Relaxed structures from a DFT study of C on Si's site near the interface of nitrided SiO2 on 4H-SiC(11-20)

They can include metastable forms and reference structures, such as a clean host or a free molecule. Learned potentials proposed many of the starting structures, and made any amorphous part.

A periodic cell (C137H8N24O120Si213, charge +1, net moment 1 μB), relaxed in HSE06:
502
Lattice="10.6618 10.0772 0 -10.6618 10.0772 0 0.2082 1.0451 27.3764" pbc="T T T"
Si -8.03 10.246 0.617
Si 2.629 10.248 0.616
C -7.94 12.206 0.584
C 2.721 12.207 0.582
Si 0.949 2.88 0.658
Si -0.71 5.387 0.696
Si -4.464 7.814 0.728
Si 6.197 7.814 0.727
C -4.359 9.687 0.721
C 6.302 9.688 0.719
Si -2.649 10.479 0.742
Si 8.013 10.479 0.742
Si 0.948 12.957 0.656
Si -0.712 15.463 0.69
Si 4.589 5.28 0.799
Si 0.936 7.844 0.786
Si -4.401 12.926 0.803
Si 6.261 12.927 0.802
Si 4.59 15.358 0.798
Si 0.939 17.918 0.785
N -4.452 4.6 0.918
N 0.873 4.641 0.872
N -6.032 7.031 0.928
N 4.629 7.031 0.928
N -0.647 7.134 0.922
N -9.655 9.602 0.873
N 1.005 9.604 0.874
N -2.817 12.225 0.933
N 7.846 12.225 0.933
N -4.453 14.676 0.918
N 0.872 14.718 0.868
N -0.646 17.211 0.915
C 0.039 2.124 2.15
C -1.728 4.664 2.137
C -7.043 9.654 2.142
C 3.619 9.655 2.14
C 0.038 12.202 2.148
C -1.729 14.741 2.133
Si 0.075 0.235 2.186
Si -1.752 2.774 2.191
C 3.58 4.637 2.237
Si -3.497 5.28 2.212
Si 1.817 5.269 2.217
C 1.878 7.15 2.231
C -3.453 7.167 2.166
C 7.208 7.167 2.164
Si -7.013 7.747 2.221
Si 3.648 7.748 2.221
Si -1.679 7.795 2.195
C -1.699 9.697 2.169
C 8.963 9.697 2.169
Si -5.286 10.336 2.216
Si 0.074 10.313 2.187
Si 5.375 10.337 2.213
Si -7.082 12.817 2.217
Si 3.58 12.818 2.215
Si -1.753 12.851 2.19
C 3.581 14.714 2.235
Si 1.817 15.346 2.214
Si -3.498 15.357 2.211
C 1.878 17.226 2.23
Si -1.679 17.872 2.19
C -5.319 12.218 2.264
C 5.343 12.219 2.262
Si 0.917 2.747 3.733
Si -0.839 5.278 3.734
Si -4.36 7.793 3.74
Si 6.3 7.793 3.738
C -4.374 9.685 3.741
C 6.287 9.685 3.738
Si -7.942 10.29 3.72
Si -2.593 10.32 3.742
Si 2.719 10.29 3.718
Si 8.069 10.321 3.741
C -7.971 12.189 3.741
C 2.691 12.189 3.738
Si 0.917 12.824 3.731
Si -0.84 15.355 3.728
C 0.934 4.64 3.761
C -4.376 4.656 3.771
Si 4.495 5.269 3.771
C -6.14 7.17 3.777
C -0.828 7.179 3.762
C 4.52 7.17 3.778
Si 0.959 7.788 3.762
C -9.722 9.681 3.752
C 0.939 9.681 3.753
C -2.6 12.222 3.762
C 8.063 12.223 3.763
Si -4.391 12.838 3.773
Si 6.271 12.84 3.772
C -4.378 14.732 3.77
C 0.934 14.716 3.757
Si 4.496 15.347 3.77
C -0.828 17.256 3.755
Si 0.96 17.865 3.759
Si 0.061 0.234 5.289
C 0.05 2.127 5.287
Si -1.722 2.756 5.296
C -1.721 4.645 5.282
C 3.604 4.634 5.3
Si -3.494 5.278 5.296
Si 1.828 5.267 5.292
C -3.481 7.171 5.283
C 1.845 7.164 5.295
C 7.179 7.171 5.281
Si -7.038 7.791 5.295
Si -1.709 7.794 5.292
Si 3.622 7.79 5.296
C -7.046 9.68 5.273
C -1.715 9.682 5.285
C 3.615 9.68 5.271
C 8.946 9.683 5.284
Si -5.267 10.31 5.279
Si 0.06 10.31 5.29
Si 5.394 10.311 5.275
C -5.282 12.205 5.299
C 0.049 12.203 5.283
C 5.381 12.205 5.297
Si -7.062 12.821 5.282
Si -1.723 12.832 5.294
Si 3.6 12.822 5.279
C -1.723 14.721 5.275
C 3.606 14.711 5.297
Si 1.829 15.344 5.287
Si -3.496 15.354 5.294
C 1.847 17.241 5.29
Si -1.71 17.872 5.283
Si 0.942 2.75 6.822
C -4.384 4.644 6.832
C 0.944 4.637 6.832
Si -0.828 5.273 6.82
Si 4.498 5.269 6.828
C -6.151 7.166 6.831
C -0.819 7.166 6.827
C 4.508 7.166 6.834
Si -4.376 7.792 6.815
Si 0.955 7.789 6.824
Si 6.281 7.792 6.81
C -9.712 9.678 6.832
C -4.383 9.68 6.819
C 0.949 9.677 6.832
C 6.279 9.681 6.815
Si -7.938 10.31 6.818
Si -2.606 10.311 6.821
Si 2.723 10.31 6.814
Si 8.055 10.315 6.817
C -7.945 12.203 6.829
C -2.614 12.205 6.832
C 2.717 12.203 6.825
C 8.049 12.208 6.835
Si -4.391 12.83 6.827
Si 0.941 12.826 6.817
Si 6.272 12.833 6.825
C -4.387 14.719 6.83
C 0.944 14.715 6.825
Si -0.828 15.349 6.809
Si 4.501 15.347 6.826
C -0.82 17.244 6.812
Si 0.956 17.866 6.815
C -3.481 7.168 8.347
C 7.177 7.167 8.344
Si 5.387 10.314 8.342
C -1.721 14.712 8.347
C 1.85 17.241 8.343
Si -1.712 17.868 8.331
C 0.055 2.124 8.365
Si -1.721 2.751 8.368
C -1.718 4.638 8.363
C 3.609 4.639 8.367
Si -3.491 5.275 8.358
Si 1.833 5.268 8.362
C 1.846 7.163 8.357
Si -7.038 7.791 8.36
Si -1.706 7.787 8.356
Si 3.618 7.791 8.362
C -7.049 9.681 8.363
C -1.714 9.676 8.361
C 3.612 9.681 8.359
C 8.947 9.679 8.358
Si -5.271 10.313 8.351
Si 0.06 10.306 8.37
C -5.28 12.207 8.361
C 0.053 12.2 8.359
C 5.382 12.207 8.356
Si -7.055 12.828 8.367
Si -1.723 12.823 8.362
Si 3.607 12.829 8.362
C 3.612 14.717 8.362
Si 1.837 15.346 8.351
Si -3.493 15.35 8.353
Si 0.062 20.386 8.37
C -0.811 17.235 9.849
Si 0.937 2.742 9.904
C -4.381 4.644 9.895
C 0.944 4.63 9.902
Si -0.833 5.261 9.901
Si 4.502 5.272 9.893
C -6.134 7.17 9.896
C -0.812 7.157 9.89
C 4.519 7.169 9.903
Si -4.362 7.793 9.878
Si 0.965 7.781 9.89
Si 6.289 7.795 9.868
C -9.711 9.672 9.924
C -4.38 9.682 9.883
C 0.951 9.672 9.922
C 6.279 9.681 9.875
Si -7.933 10.308 9.908
Si -2.602 10.306 9.896
Si 2.722 10.307 9.9
Si 8.053 10.314 9.886
C -7.945 12.204 9.919
C -2.618 12.197 9.905
C 2.715 12.203 9.91
C 8.044 12.202 9.911
Si -4.391 12.832 9.887
Si 0.936 12.819 9.895
Si 6.269 12.836 9.883
C -4.384 14.723 9.894
C 0.945 14.709 9.889
Si -0.83 15.337 9.874
Si 4.509 15.351 9.889
Si 0.969 17.859 9.87
C 0.042 2.106 11.44
C -1.735 4.619 11.45
C 3.631 4.651 11.438
Si 1.839 5.248 11.432
Si -3.504 5.275 11.432
C -3.469 7.172 11.407
C 1.866 7.16 11.416
C 7.195 7.177 11.404
Si -7.001 7.792 11.435
Si -1.684 7.788 11.42
Si 3.645 7.792 11.442
C -1.714 9.683 11.441
C 3.611 9.687 11.446
C 8.943 9.673 11.436
Si -5.253 10.323 11.415
Si 5.383 10.329 11.386
C -5.27 12.232 11.43
C 0.047 12.193 11.433
C 5.382 12.221 11.412
Si -1.737 12.802 11.444
Si 3.595 12.835 11.447
C -1.738 14.69 11.411
C 3.63 14.725 11.428
Si 1.85 15.33 11.41
Si -3.499 15.356 11.416
C 1.887 17.237 11.377
Si -1.689 17.869 11.37
Si -1.741 2.724 11.462
C -7.046 9.691 11.458
Si 0.063 10.296 11.471
Si -7.065 12.835 11.459
Si 0.057 20.37 11.468
C -0.626 17.141 12.699
C -0.757 7.153 12.948
Si 6.346 7.848 12.924
C -4.353 9.69 12.948
C 6.266 9.705 12.929
Si -0.789 15.319 12.884
Si 1.051 17.858 12.927
Si 0.878 2.674 13.014
C 0.931 4.591 12.98
Si -0.812 5.262 12.956
Si 4.493 5.293 12.992
C -6.083 7.166 13.004
C 4.598 7.174 13.022
Si -4.319 7.789 12.961
Si 1.009 7.778 12.964
Si 8.032 10.243 12.97
Si -7.951 10.328 13.006
Si -2.576 10.294 13.008
Si 2.712 10.328 12.994
C -7.999 12.207 13.044
C -2.628 12.211 13.041
C 2.674 12.21 13.029
C 8.014 12.155 13.047
Si 0.903 12.777 12.994
Si 6.247 12.833 12.969
Si -4.393 12.86 12.982
C 0.95 14.673 12.962
C 6.274 14.722 13.01
C -4.368 14.779 13.019
Si 4.488 15.36 12.987
C 0.959 9.67 13.077
C 0.94 19.723 13.076
N 2.038 7.09 14.218
N -5.426 12.229 14.248
N 5.216 12.218 14.245
N 2.052 17.196 14.19
N -3.151 17.373 14.234
N -0.135 1.887 14.306
N 3.503 4.62 14.295
N -3.317 7.124 14.254
N 8.929 9.297 14.306
N -1.637 9.57 14.341
N -0.079 12.085 14.316
N 3.478 14.707 14.299
Si 1.89 5.358 14.397
Si -1.709 7.804 14.42
Si -5.299 10.461 14.361
Si 5.339 10.464 14.368
Si -3.363 15.518 14.434
Si 1.88 15.475 14.374
Si -1.681 2.726 14.537
C -1.654 4.636 14.543
Si -3.409 5.368 14.454
Si -7.041 7.826 14.462
Si 3.604 7.816 14.469
C -6.997 9.69 14.472
C 3.653 9.681 14.475
Si -7.012 12.948 14.462
Si -1.648 12.864 14.521
Si 3.637 12.954 14.458
C -1.651 14.8 14.494
Si -0.054 10.326 14.566
C -2.033 18.068 14.638
Si -0.078 20.286 14.574
H -7.496 10.035 15.386
H 3.135 10.036 15.375
O -1.181 17.426 15.433
O -4.308 10.12 15.577
O 6.362 10.127 15.569
O 0.928 5.149 15.713
O -1.007 7.094 15.726
O 0.842 15.44 15.671
O -4.2 4.945 15.795
H 8.398 12.315 15.806
H -2.232 12.431 15.807
O -4.154 15.215 15.795
Si -0.751 15.765 15.789
Si -0.672 5.489 15.908
O -6.492 7.334 15.904
O 4.215 7.312 15.883
O -7.502 12.609 15.992
O 3.15 12.609 15.987
O 0.454 9.916 16.085
O 0.36 19.916 16.107
O 4.188 4.692 17.073
O 4.15 14.776 17.096
Si -4.271 10.022 17.16
Si 6.354 10.04 17.161
Si 5.729 15.145 17.209
Si -4.91 15.183 17.213
O -1.196 15.537 17.317
O -1.107 5.065 17.403
Si -6.034 7.611 17.427
Si 4.6 7.612 17.422
Si -7.3 13.42 17.4
Si 3.324 13.424 17.398
O -5.539 9.136 17.609
O 5.087 9.142 17.579
O -2.904 9.338 17.604
O 7.726 9.366 17.617
Si 0.528 10.006 17.724
O -4.242 11.503 17.749
Si 0.507 20.056 17.741
O -4.832 6.58 17.75
O 5.797 6.596 17.817
O 6.345 11.511 17.769
O 1.877 13.697 18.022
O 0.438 1.464 18.093
O 1.934 3.594 18.081
O 0.378 11.557 18.105
O -4.207 14.092 18.16
O 6.39 14.093 18.227
O -8.748 9.403 18.274
O 1.943 9.488 18.31
O 3.348 7.35 18.397
O -6.403 12.627 18.494
O 4.185 12.626 18.519
O 3.423 17.424 18.465
O -0.592 9.18 18.561
O -0.634 19.284 18.598
Si -4.794 12.676 18.677
Si 5.794 12.677 18.715
Si 0.868 12.831 18.945
Si -0.841 15.261 18.884
Si 0.967 2.68 19.004
Si -0.783 5.031 18.985
Si -2.14 9.299 19.019
Si 8.478 9.35 19.043
O -0.459 13.723 19.17
O 0.439 6.042 19.328
Si 2.726 8.506 19.339
O 0.424 16.179 19.303
O -0.332 3.541 19.415
Si -7.928 8.506 19.354
O -2.763 8.035 19.802
O -2.079 15.675 19.842
O -2.041 5.502 19.895
O 7.85 8.111 19.855
O -2.396 10.607 19.947
O 8.219 10.669 19.944
O 3.984 9.221 20.047
O -6.738 9.33 20.059
O -4.311 12.463 20.183
O 6.274 12.467 20.221
O -8.855 12.254 20.28
O 1.637 12.417 20.301
O 1.778 7.907 20.503
O 1.79 17.986 20.523
Si 0.656 6.784 20.754
Si -2.229 6.868 20.769
Si 0.643 16.884 20.75
Si -2.251 17 20.777
Si -3.456 11.32 20.949
Si 7.165 11.349 20.976
O -0.764 7.399 21.235
O -0.774 17.511 21.23
Si 4.522 9.813 21.445
O -4.535 10.198 21.419
Si -6.11 9.807 21.465
O 6.095 10.223 21.459
O 3.647 11.144 21.648
Si 2.277 11.975 21.709
O -6.929 11.139 21.831
Si -8.321 11.932 21.758
O 1.029 5.716 21.914
O 0.997 15.79 21.889
O -3.202 6.63 22.023
O -3.201 16.717 22.035
O -2.628 12.071 22.12
O 8.025 12.086 22.13
O -6.343 8.618 22.53
O -9.49 11.066 22.478
O 1.149 11.087 22.466
O 4.277 8.679 22.567
O 2.668 13.249 22.632
O -8.014 13.258 22.636
O -0.991 4.14 22.677
O -0.999 14.202 22.655
O -3.677 14.327 22.953
O 6.991 14.324 22.966
Si -2.35 3.307 23.064
Si -2.361 13.376 23.05
Si 0.179 5.172 23.186
Si 0.162 15.239 23.168
Si -3.825 5.827 23.299
Si -3.84 15.906 23.297
O 5.288 6.36 23.532
O -5.359 6.341 23.553
Si -5.722 7.915 23.84
Si 4.923 7.933 23.842
O -0.471 6.387 23.998
O -0.498 16.444 23.985
O -4.268 8.554 24.067
O 6.381 8.562 24.07
Si -9.649 10.862 24.075
Si 1.008 10.872 24.063
Si 2.318 3.405 24.204
Si 2.32 13.484 24.194
O 1.207 14.635 24.228
O 1.208 4.557 24.256
O 10.126 10.747 24.441
O -0.54 10.754 24.439
O -8.773 9.604 24.539
O 1.89 9.616 24.526
O -2.108 12.877 24.574
O 8.566 12.876 24.584
O -2.966 6.019 24.667
O -2.991 16.091 24.673
O -9.017 12.151 24.82
O 1.64 12.158 24.812
O -3.11 10.536 25.037
O 7.556 10.535 25.036
Si -1.56 6.683 25.131
O 3.987 8.249 25.135
O -6.664 8.253 25.123
O -1.775 8.28 25.071
O -7.063 13.827 25.109
O 3.593 13.834 25.107
Si -1.577 16.75 25.127
O -1.785 18.348 25.058
Si -3.233 8.948 25.215
Si 7.424 8.947 25.211
Si -1.781 11.429 25.204
Si 8.886 11.425 25.207
Si -7.823 9.189 25.775
Si 2.828 9.195 25.77
O -1.126 6.139 26.593
O -3.761 8.408 26.635
O 6.902 8.409 26.634
O -7.279 10.499 26.627
O 3.376 10.503 26.624
Si -6.62 14.07 26.639
Si 4.041 14.072 26.637
O -1.131 16.214 26.588
H 0.416 3.616 26.799
O 1.874 8.386 26.798
O -1.502 11.415 26.789
O 9.163 11.409 26.792
H 0.416 13.693 26.796
O 1.889 18.455 26.804
O 4.113 5.617 26.869
O -5.071 13.549 26.853
O 5.59 13.551 26.851
O 4.114 15.697 26.867
H -4.691 11.078 27.207
H 5.972 11.079 27.205

A periodic cell (C137H8N24O120Si213), relaxed in HSE06:
502
Lattice="10.6618 10.0772 0 -10.6618 10.0772 0 0.2082 1.0451 27.3764" pbc="T T T"
Si -8.03 10.246 0.617
Si 2.63 10.247 0.616
C -7.941 12.206 0.582
C 2.72 12.207 0.582
Si 0.948 2.88 0.658
Si -0.711 5.387 0.697
Si -4.464 7.814 0.729
Si 6.197 7.814 0.727
C -4.36 9.688 0.72
C 6.302 9.688 0.718
Si -2.649 10.48 0.742
Si 8.013 10.479 0.742
Si 0.947 12.957 0.657
Si -0.712 15.464 0.694
Si 4.589 5.281 0.799
Si 0.937 7.843 0.787
Si -4.402 12.927 0.804
Si 6.26 12.927 0.802
Si 4.59 15.358 0.8
Si 0.94 17.918 0.786
N -4.452 4.6 0.918
N 0.873 4.641 0.871
N -6.032 7.032 0.928
N 4.629 7.031 0.927
N -0.647 7.134 0.92
N -9.655 9.602 0.871
N 1.005 9.604 0.873
N -2.817 12.226 0.933
N 7.845 12.225 0.932
N -4.453 14.677 0.917
N 0.871 14.718 0.869
N -0.645 17.211 0.917
C 0.038 2.124 2.148
C -1.729 4.665 2.136
C -7.043 9.654 2.141
C 3.618 9.655 2.139
C 0.037 12.202 2.147
C -1.729 14.742 2.134
Si 0.075 0.235 2.186
Si -1.753 2.774 2.191
C 3.58 4.637 2.236
Si -3.498 5.28 2.213
Si 1.817 5.269 2.218
C 1.877 7.15 2.231
C -3.454 7.167 2.165
C 7.208 7.167 2.162
Si -7.013 7.747 2.223
Si 3.648 7.748 2.221
Si -1.68 7.795 2.196
C -1.7 9.697 2.168
C 8.963 9.697 2.167
Si -5.287 10.336 2.216
Si 0.074 10.313 2.187
Si 5.374 10.337 2.213
Si -7.083 12.817 2.217
Si 3.579 12.818 2.216
Si -1.754 12.851 2.191
C 3.58 14.714 2.235
Si 1.816 15.346 2.216
Si -3.499 15.357 2.212
C 1.878 17.226 2.231
Si -1.679 17.872 2.193
C -5.32 12.218 2.263
C 5.342 12.219 2.261
Si 0.916 2.747 3.733
Si -0.841 5.279 3.735
Si -4.361 7.793 3.742
Si 6.3 7.793 3.738
C -4.375 9.685 3.74
C 6.287 9.686 3.736
Si -7.943 10.29 3.721
Si -2.594 10.321 3.744
Si 2.718 10.29 3.719
Si 8.068 10.321 3.741
C -7.971 12.189 3.739
C 2.69 12.189 3.737
Si 0.916 12.824 3.732
Si -0.84 15.355 3.732
C 0.933 4.64 3.76
C -4.377 4.656 3.77
Si 4.494 5.269 3.772
C -6.141 7.17 3.778
C -0.829 7.179 3.761
C 4.52 7.17 3.776
Si 0.958 7.789 3.763
C -9.723 9.682 3.75
C 0.938 9.682 3.752
C -2.601 12.223 3.762
C 8.062 12.223 3.762
Si -4.392 12.839 3.774
Si 6.27 12.84 3.773
C -4.378 14.733 3.769
C 0.933 14.717 3.757
Si 4.495 15.347 3.772
C -0.828 17.256 3.758
Si 0.959 17.866 3.762
Si 0.06 0.234 5.289
C 0.049 2.127 5.284
Si -1.724 2.756 5.297
C -1.723 4.646 5.28
C 3.603 4.634 5.297
Si -3.496 5.278 5.298
Si 1.827 5.267 5.293
C -3.484 7.172 5.283
C 1.843 7.165 5.294
C 7.178 7.172 5.277
Si -7.039 7.791 5.298
Si -1.711 7.795 5.294
Si 3.621 7.791 5.297
C -7.047 9.68 5.271
C -1.717 9.683 5.284
C 3.614 9.68 5.269
C 8.946 9.683 5.28
Si -5.268 10.31 5.28
Si 0.059 10.311 5.291
Si 5.393 10.311 5.276
C -5.283 12.205 5.297
C 0.048 12.204 5.283
C 5.379 12.206 5.294
Si -7.063 12.822 5.283
Si -1.724 12.833 5.297
Si 3.598 12.822 5.281
C -1.723 14.722 5.277
C 3.604 14.712 5.297
Si 1.828 15.344 5.29
Si -3.497 15.355 5.295
C 1.845 17.241 5.292
Si -1.71 17.872 5.29
Si 0.94 2.75 6.822
C -4.386 4.644 6.83
C 0.942 4.638 6.829
Si -0.83 5.274 6.822
Si 4.497 5.27 6.829
C -6.154 7.167 6.833
C -0.823 7.168 6.826
C 4.507 7.166 6.831
Si -4.379 7.793 6.818
Si 0.952 7.789 6.826
Si 6.282 7.793 6.808
C -9.713 9.679 6.829
C -4.383 9.681 6.818
C 0.947 9.678 6.831
C 6.277 9.682 6.811
Si -7.939 10.31 6.818
Si -2.607 10.313 6.823
Si 2.721 10.31 6.816
Si 8.055 10.314 6.816
C -7.946 12.203 6.826
C -2.615 12.207 6.833
C 2.715 12.203 6.823
C 8.047 12.208 6.832
Si -4.392 12.831 6.828
Si 0.94 12.827 6.82
Si 6.27 12.833 6.826
C -4.388 14.72 6.827
C 0.942 14.715 6.825
Si 4.498 15.347 6.829
Si -0.83 15.35 6.816
C -0.821 17.244 6.822
Si 0.954 17.867 6.822
C -3.488 7.168 8.349
C 7.176 7.168 8.334
C 8.946 9.679 8.349
Si 5.386 10.315 8.343
Si -1.712 17.867 8.35
C 0.052 2.125 8.36
Si -1.724 2.751 8.369
C -1.721 4.639 8.36
C 3.607 4.64 8.363
Si -3.495 5.275 8.361
Si 1.832 5.269 8.362
C 1.843 7.164 8.354
Si -7.044 7.792 8.366
Si -1.711 7.788 8.359
Si 3.616 7.791 8.364
C -7.049 9.681 8.36
C -1.715 9.678 8.361
C 3.61 9.681 8.356
Si -5.273 10.313 8.351
Si 0.06 10.307 8.373
C -5.281 12.207 8.357
C 0.052 12.201 8.358
C 5.379 12.208 8.352
Si -7.057 12.828 8.368
Si -1.724 12.827 8.368
Si 3.605 12.829 8.364
C -1.722 14.716 8.352
C 3.608 14.717 8.361
Si 1.834 15.347 8.356
Si -3.496 15.352 8.354
C 1.845 17.241 8.35
Si 0.06 20.387 8.368
Si 0.935 2.742 9.903
C -4.387 4.644 9.894
C 0.942 4.631 9.898
Si -0.835 5.26 9.902
Si 4.502 5.273 9.892
C -6.153 7.17 9.905
C -0.814 7.158 9.889
C 4.516 7.17 9.897
Si -4.373 7.793 9.884
Si 0.965 7.782 9.892
Si 6.287 7.797 9.86
C -9.71 9.674 9.915
C -4.38 9.682 9.88
C 0.951 9.674 9.922
C 6.278 9.683 9.866
Si -7.935 10.308 9.906
Si -2.603 10.311 9.899
Si 2.726 10.306 9.904
Si 8.054 10.313 9.881
C -7.947 12.204 9.914
C -2.618 12.206 9.909
C 2.713 12.203 9.909
C 8.042 12.204 9.905
Si -4.394 12.834 9.888
Si 0.935 12.821 9.897
Si 6.267 12.833 9.884
C -4.387 14.721 9.888
C 0.942 14.709 9.887
Si -0.832 15.342 9.886
Si 4.501 15.351 9.893
C -0.812 17.235 9.88
Si 0.96 17.863 9.881
C 0.043 2.108 11.433
C -1.737 4.618 11.445
C 3.628 4.65 11.433
Si 1.839 5.249 11.43
Si -3.506 5.272 11.432
C -3.475 7.171 11.406
C 1.869 7.16 11.412
C 7.185 7.18 11.369
Si -7.035 7.789 11.449
Si -1.688 7.788 11.42
Si 3.655 7.789 11.449
C -1.715 9.683 11.438
C 3.617 9.687 11.447
C 8.942 9.679 11.405
Si -5.258 10.319 11.411
Si 5.401 10.317 11.397
C -5.274 12.224 11.423
C 0.044 12.199 11.432
C 5.382 12.217 11.41
Si 3.594 12.834 11.449
C -1.735 14.716 11.426
C 3.621 14.727 11.427
Si 1.834 15.336 11.415
Si -3.507 15.364 11.416
C 1.834 17.239 11.409
Si -1.702 17.875 11.394
Si -1.742 2.717 11.464
C -7.046 9.687 11.451
Si 0.062 10.3 11.473
Si -7.067 12.834 11.457
Si -1.738 12.819 11.455
Si 0.056 20.368 11.464
C -0.757 7.153 12.944
Si 6.389 7.811 12.942
C -4.357 9.686 12.945
C 6.294 9.687 12.928
Si -0.827 15.37 12.933
Si 0.876 2.672 13.014
C 0.932 4.592 12.974
Si -0.811 5.261 12.951
Si 4.501 5.286 12.99
C -6.097 7.163 13.007
C 4.609 7.166 13.02
Si -4.33 7.787 12.961
Si 1.011 7.777 12.961
Si 8.082 10.216 12.994
Si -7.953 10.325 12.997
Si -2.58 10.294 13.005
Si 2.713 10.33 12.993
C -7.998 12.207 13.037
C -2.632 12.204 13.037
C 2.664 12.217 13.027
C 8.021 12.151 13.042
Si 0.889 12.796 12.996
Si 6.255 12.824 12.967
Si -4.397 12.857 12.975
C 0.925 14.708 12.957
C 6.272 14.719 13.006
C -4.372 14.757 13.007
Si 4.484 15.357 12.987
C -0.842 17.288 12.993
Si 0.982 17.863 12.966
C 0.959 9.669 13.073
C 0.958 19.732 13.06
N 2.042 7.09 14.212
N 9.013 9.32 14.246
N -5.43 12.22 14.242
N 5.218 12.209 14.234
N 2.03 17.192 14.203
N -3.108 17.279 14.15
C -1.682 17.83 14.217
N -0.126 1.902 14.301
N 3.501 4.616 14.291
N -3.321 7.123 14.25
N -1.639 9.568 14.335
N -0.083 12.08 14.31
N 3.481 14.7 14.294
Si -3.408 5.366 14.447
Si 1.893 5.358 14.39
Si -1.712 7.804 14.415
Si 5.357 10.449 14.354
Si -5.306 10.457 14.357
Si -3.352 15.53 14.418
Si 1.879 15.466 14.381
Si -1.674 2.723 14.529
C -1.654 4.64 14.537
Si -7.064 7.824 14.464
Si 3.613 7.813 14.461
C -7.002 9.687 14.468
C 3.661 9.679 14.465
Si -7.013 12.945 14.456
Si -1.655 12.856 14.526
Si 3.642 12.947 14.453
C -1.651 14.758 14.514
Si -0.105 20.276 14.543
Si -0.056 10.327 14.557
H -7.51 10.04 15.374
H 3.154 10.031 15.372
O -1.09 17.336 15.404
O -4.313 10.114 15.574
O 6.358 10.135 15.572
O 0.928 5.153 15.708
O -1.01 7.096 15.722
O 0.879 15.343 15.684
O -4.196 4.942 15.791
H 8.403 12.328 15.802
H -2.234 12.377 15.799
O -4.178 15.182 15.762
Si -0.715 15.744 15.786
Si -0.672 5.49 15.898
O -6.503 7.331 15.905
O 4.2 7.317 15.889
O -7.5 12.606 15.989
O 3.159 12.603 15.986
O 0.449 9.914 16.081
O 0.396 19.934 16.082
O 4.186 4.692 17.076
O 4.155 14.771 17.096
Si -4.273 10.016 17.155
Si 6.371 10.033 17.155
Si 5.734 15.141 17.205
Si -4.905 15.175 17.185
O -1.153 15.493 17.324
O -1.103 5.069 17.398
Si -6.036 7.605 17.424
Si 4.617 7.608 17.419
Si -7.299 13.419 17.394
Si 3.333 13.416 17.394
O -5.538 9.128 17.61
O 5.105 9.135 17.589
O -2.905 9.331 17.6
O 7.739 9.369 17.622
O -4.831 6.576 17.745
Si 0.53 9.999 17.715
Si 0.517 20.051 17.708
O 5.809 6.585 17.802
O -4.242 11.491 17.754
O 6.361 11.504 17.771
O 1.891 13.684 18.034
O 0.444 1.457 18.092
O 1.937 3.593 18.08
O 0.386 11.547 18.111
O -4.206 14.087 18.146
O 6.398 14.092 18.226
O -8.738 9.402 18.263
O 1.943 9.47 18.297
O 3.376 7.347 18.414
O -6.403 12.623 18.49
O 4.198 12.621 18.516
O 3.431 17.42 18.476
O -0.591 9.176 18.558
O -0.613 19.281 18.589
Si -4.794 12.676 18.667
Si 5.807 12.671 18.708
Si -0.817 15.244 18.886
Si 0.968 2.674 18.995
Si -0.778 5.028 18.977
Si -2.139 9.297 19.012
Si 8.5 9.345 19.034
Si 0.884 12.817 18.953
O -0.435 13.709 19.209
O 0.445 6.038 19.326
Si -7.926 8.51 19.346
Si 2.734 8.505 19.334
O 0.446 16.165 19.317
O -0.329 3.538 19.41
O -2.759 8.036 19.803
O -2.057 15.665 19.845
O -2.034 5.501 19.893
O 7.873 8.107 19.853
O -2.395 10.605 19.942
O 3.971 9.25 20.05
O 8.242 10.659 19.951
O -6.738 9.338 20.056
O -4.309 12.467 20.176
O 6.289 12.463 20.218
O -8.855 12.256 20.28
O 1.664 12.389 20.301
O 1.786 7.904 20.5
O 1.797 17.992 20.525
Si 0.663 6.783 20.749
Si -2.222 6.867 20.763
Si 0.658 16.882 20.754
Si -2.234 16.993 20.77
Si -3.454 11.325 20.94
Si 7.179 11.341 20.968
O -0.758 7.398 21.233
O -0.76 17.502 21.239
Si 4.532 9.816 21.447
O -4.534 10.207 21.418
Si -6.109 9.812 21.46
O 6.106 10.218 21.455
O 3.668 11.149 21.689
Si 2.29 11.969 21.716
O -6.93 11.14 21.837
Si -8.321 11.933 21.754
O 1.034 5.717 21.914
O 1.018 15.797 21.904
O -3.194 6.629 22.021
O -3.191 16.715 22.029
O -2.621 12.075 22.111
O 8.03 12.083 22.13
O -6.337 8.621 22.526
O -9.49 11.069 22.479
O 1.157 11.082 22.471
O 4.287 8.672 22.561
O -8.015 13.259 22.636
O 2.661 13.253 22.635
O -0.989 4.141 22.677
O -0.992 14.208 22.658
Si -2.353 13.377 23.043
O -3.671 14.326 22.951
O 6.993 14.324 22.965
Si -2.348 3.305 23.06
Si 0.181 5.173 23.183
Si 0.171 15.245 23.172
Si -3.821 5.827 23.294
Si -3.83 15.906 23.29
O -5.355 6.343 23.549
O 5.297 6.357 23.53
Si -5.72 7.917 23.835
Si 4.929 7.93 23.838
O -0.469 6.387 23.998
O -0.488 16.449 23.993
O -4.266 8.555 24.068
O 6.386 8.561 24.069
Si -9.648 10.863 24.074
Si 1.012 10.868 24.066
Si 2.318 3.405 24.203
Si 2.319 13.483 24.198
O 1.205 14.632 24.24
O 1.208 4.558 24.256
O 10.127 10.748 24.442
O -0.536 10.751 24.442
O -8.773 9.605 24.539
O 1.891 9.611 24.529
O -2.102 12.875 24.568
O 8.567 12.877 24.582
O -2.965 6.019 24.664
O -2.984 16.092 24.668
O -9.016 12.152 24.821
O 1.644 12.154 24.816
O -3.107 10.535 25.035
O 7.557 10.535 25.036
Si -1.559 6.682 25.13
O 3.991 8.248 25.131
O -6.664 8.254 25.119
O -1.774 8.28 25.071
O -7.063 13.828 25.108
O 3.594 13.833 25.108
Si -1.573 16.752 25.128
O -1.782 18.35 25.062
Si -3.232 8.948 25.215
Si 7.426 8.948 25.212
Si -1.778 11.429 25.202
Si 8.887 11.427 25.206
Si -7.822 9.189 25.774
Si 2.833 9.191 25.772
O -1.126 6.139 26.593
O -3.761 8.41 26.636
O 6.901 8.41 26.634
O -7.278 10.499 26.626
O 3.379 10.501 26.624
Si -6.62 14.07 26.639
Si 4.041 14.072 26.638
O -1.133 16.215 26.591
H 0.417 3.617 26.798
O 1.879 8.384 26.8
O -1.503 11.418 26.788
O 9.163 11.411 26.791
H 0.416 13.694 26.797
O 1.89 18.456 26.804
O 4.114 5.617 26.868
O -5.071 13.549 26.852
O 5.59 13.551 26.851
O 4.114 15.697 26.868
H -4.691 11.078 27.207
H 5.972 11.079 27.204
